First-principles data

| formula | system | theory | remark | result |
|---|---|---|---|---|
| a-SiO<sub>2</sub> with 4.1 OH/nm² | reaction O-H* + SiMe3(NEt2) → O-SiMe3* + HNEt2 (first ligand exchange), 1.45 nm² surface cell | ωB97M-V//r²SCAN+rVV10 | r2SCAN+rVV10 missed its lab check on barriers; a higher saddle may lie on the way; one patch of a glass that a learned potential made; the reference surface relaxed to a lower form; the saddle covers only a later part of the step; the saddle covers only part of the step | activation energy of the reverse reaction starting from the adsorbed products 0.93 eV |
| an As dangling bond (backed by two Ga and one In) near the interface of Al2O3 on In0.5Ga0.5As(110) | 1.0 Å into the In0.5Ga0.5As from interface 1, the upper (110) face of In0.5Ga0.5As against Al2O3, total charge 0, reaction: As• + NH3 → As-NH2 + H | HSE06 | one path at one site in one model; the released atom ends up bonded, not free; an end point may not be fully relaxed; more than one step, with one saddle converged; not checked against measurements | reverse energy barrier 0.87 eV |
| bare Pt(111) | reaction Ta(NMe2)5 → Ta(NMe2)4* + NMe2* (dissociative adsorption), 1.07 nm² cell | r²SCAN+rVV10 | this method missed its lab check on barriers; a higher saddle may lie on the way; crowded by its periodic images; its electronic state is in doubt; the saddle covers only a later part of the step; the saddle covers only part of the step; the saddle may be that of another motion | barrier for the reverse reaction 0.18 eV |
| Si dangling bond with three Si back-bonds in the near-interface region of Si(001) covered by HfO<sub>2</sub> | 0.7 Å into the Si from interface 2, the lower (001) face of Si against HfO2, total charge 0, reaction: Si-F + H2O → Si-OH + HF | HSE06 | one path at one site in one model; an end point may not be fully relaxed; more than one step, with one saddle converged; the path dips below its end; not checked against measurements | reverse energy barrier 0.47 eV |
| an O vacancy near the interface of SiO2 on Si0.75Ge0.25(001) strained to Si | 5.7 Å into the amorphous SiO2 from interface 1, total charge +1, reaction: Si-H-Si → Si-Si + H on a nearby anion | HSE06 | one path at one site in one model; the products have a lower arrangement; not checked against measurements | reverse energy barrier 1.51 eV; ΔE = E<sub>final</sub> − E<sub>initial</sub> 0.95 eV |
| N vacancy near the SiO<sub>2</sub>/Al<sub>0.25</sub>Ga<sub>0.75</sub>N interface, polar faces of Al<sub>0.25</sub>Ga<sub>0.75</sub>N | 0.7 Å into the Al0.25Ga0.75N from interface 2, the N face, (000-1), of Al0.25Ga0.75N against SiO2, total charge +2, reaction: H in the N vacancy → the vacancy + H on a nearby anion | r2SCAN | one path at one site in one model; may include a change elsewhere in the stack; the products have a lower arrangement; not checked against measurements | reverse energy barrier 1.50 eV; ΔE = E<sub>final</sub> − E<sub>initial</sub> 0.13 eV |
| oxygen vacancy near the interface of nitridation-treated SiO<sub>2</sub> on the polar surfaces of 4H-SiC | 0.6 Å into the amorphous SiO2 from interface 2, the C face, (000-1), of 4H-SiC against nitrided SiO2, total charge 0, reaction: Si-C + H2 → Si-H + H-C | HSE06 | one path at one site in one model; not checked against measurements | reverse energy barrier 2.53 eV |
| adsorbate-free NiO(100) | etch step SOCl2(g) → Cl (on 1 Ni) + SOCl (on 2 Ni and 1 O), with the surface's Ni-O parted (SOCl2 breaking its S-Cl bond), 1.38 nm² surface cell | r²SCAN+rVV10 | not checked against measurements; no Hubbard U; the path starts from an adduct; the saddle covers only a later part of the step; the saddle covers only part of the step; the saddle may be that of another motion | reverse activation barrier, E<sub>a</sub>,rev 0.17 eV |